Simulation summary

m-Hf₀.₅Zr₀.₅O₂ (010) slab in vacuum (P21/c, 6 cation layers), Hf and Zr ordered in alternating planes, 2 × (O → 2 F) per face per 27 Å² surface cell by r²SCAN+rVV10 (remark: not checked against measurements; the k-mesh can miss a band edge) => electron affinity from the bulk band edge for the surface with the higher vacuum level 4.78 eV, bulk-referenced electron affinity (lower-vacuum-level side) 3.95 eV
a free-standing (-111) film of 5 cation layers cut from monoclinic (P21/c) HfO2, with 6 H2O taken up on each face per 44 Å² cell by r²SCAN+rVV10 (remark: not checked against measurements; some molecules are loosely bound and turn easily; sensitive to the arrangement of H; the k-mesh can miss a band edge) => electron affinity (EA) based on the bulk conduction band edge, averaged over the top and bottom surfaces 1.00 eV